Computed values

According to a mean-field microkinetic model on r²SCAN+rVV10//rev-vdW-DF2 (worse than guessing on published processes), thermal ALD of Ru on Ru(0001) from Ru(Me-amd)2(CO)2, then HI, then H2 (doses: 10 Pa for 2 s then 100 Pa for 10 s then 100 Pa for 10 s, with 5 s purges, Me-amd: N,N'-dimethylacetamidinate) (remark: this model missed its lab check; the model has no sink for the precursor's carbon, so any that stays limits growth) has a lowest temperature of the ALD window (scanned from 50 to 400 °C) of 300 °C.
At the a mean-field microkinetic model on optB88-vdW//rev-vdW-DF2 (worse than guessing on published processes) level, thermally driven ALD of rhodium on Rh(111) with [Rh(η5-C5H5)(η2-C2H4)2] in the first half-cycle and NH3 in the second (doses: 10 Pa for 2 s then 100 Pa for 10 s, with 5 s purges) (remark: this model missed its lab check; the model has no sink for the precursor's carbon, so any that stays limits growth) shows a lowest temperature of the ALD window (scanned from 50 to 400 °C) of 400 °C.